With DFT (PBE), we obtain for rock-salt TiC a density of states N(E) averaged over approximately E_F ± 0.2 eV of 0.151 states/eV per atom and a ⟨v_F⟩ of 5.673 10⁵ m/s.

With vdW-DF, we obtain for Ga2Se2Te [R-3m] a density of states N(E) averaged over approximately E_F ± 0.2 eV of 0.329 states/eV per atom.

Calculations on TaSi2C3 [No. 156] (+1% biaxial strain in the (0001) plane) with DFT (PBEsol) yield a density of states N(E) averaged over approximately E_F ± 0.2 eV of 0.380 states/eV per atom, a ΔE vs. the undeformed cell of 3.354 meV atom⁻¹ and a half-trace of the in-plane stress tensor (compression negative) of 4.715 GPa.

Calculations on InBSb2 [No. 160] (at 3 GPa) with DFT (PBE) yield a density of states N(E) averaged over approximately E_F ± 0.2 eV of 0.195 states/eV per atom and a ⟨v_F⟩ of 4.405 10⁵ m/s.

With DFT (PBEsol), we obtain for AlW3 [No. 223] a density of states N(E) averaged over approximately E_F ± 0.2 eV of 0.413 states/eV per atom, an isotropic shear modulus μ (Hill approximation) of 152.1 GPa, a Hill-averaged Young's modulus of 383.7 GPa, a c11 of 537.6 GPa, a c12 of 134.0 GPa and a c44 of 125.7 GPa.

Calculations on VCrS4 [No. 10] (+2% biaxial strain in the (001) plane, other dimensions held) with PBE+D3(BJ) yield a density of states N(E) averaged over approximately E_F ± 0.2 eV of 0.616 states/eV per atom, a spin polarisation in the vicinity of the Fermi level of -6.53 %, a maximum local spin moment of 2.102 Bohr magnetons, a ΔE vs. the undeformed cell of 6.377 meV atom⁻¹ and a half-trace of the in-plane stress tensor (compression negative) of 3.086 GPa.

With AM05, we obtain for Ni4AgCuSb2 [Pm] a density of states N(E) averaged over approximately E_F ± 0.2 eV of 0.596 states/eV per atom.

Calculations on rock-salt TaC [No. 225] (+2% uniaxial strain along [111], other dimensions held) with rev-vdW-DF2 yield a density of states N(E) averaged over approximately E_F ± 0.2 eV of 0.328 states/eV per atom, a ⟨v_F⟩ of 9.236 10⁵ m/s, a ΔE vs. the undeformed cell of 7.163 meV atom⁻¹ and a uniaxial normal stress (compression negative) of 10.49 GPa.

With DFT (PBE), we obtain for W2Ti2Si3Ge [Pmm2] (-1% biaxial strain in the (010) plane) a density of states N(E) averaged over approximately E_F ± 0.2 eV of 0.382 states/eV per atom.

Calculations on In6GeS [No. 187] (at 1.5 GPa) with DFT-LDA yield a density of states N(E) averaged over approximately E_F ± 0.2 eV of 0.382 states/eV per atom.

With DFT (PBEsol), we obtain for CsCl-type HgLi a density of states N(E) averaged over approximately E_F ± 0.2 eV of 0.294 states/eV per atom and a ⟨v_F⟩ of 12.15 10⁵ m/s.

With DFT-LDA, we obtain for In2W2PC [No. 38] a density of states N(E) averaged over approximately E_F ± 0.2 eV of 0.514 states/eV per atom.

With DFT (PBE), we obtain for LuCoMnO4 [R3m] (-4.5% biaxial strain in the (0001) plane) a density of states N(E) averaged over approximately E_F ± 0.2 eV of 0.186 states/eV per atom, a spin polarisation in the vicinity of the Fermi level of -63.58 %, a maximum local spin moment of 3.414 Bohr magnetons and a half-trace of the in-plane stress tensor (compression negative) of -12.19 GPa.

With r2SCAN meta-GGA, we obtain for Nb3Mo3C4 [P4mm] (+1.6% biaxial strain in the (001) plane, other dimensions held) a density of states N(E) averaged over approximately E_F ± 0.2 eV of 0.464 states/eV per atom, a ΔE vs. the undeformed cell of 12.27 meV atom⁻¹ and a half-trace of the in-plane stress tensor (compression negative) of 9.777 GPa.

With TPSS, we obtain for Al2CuAgNi2 [No. 38] (+3.6% biaxial strain in the (001) plane, other dimensions held) a density of states N(E) averaged over approximately E_F ± 0.2 eV of 0.414 states/eV per atom.

Calculations on Ta3HfC4 [No. 221] (at 5 GPa) with r2SCAN meta-GGA yield a density of states N(E) averaged over approximately E_F ± 0.2 eV of 0.264 states/eV per atom.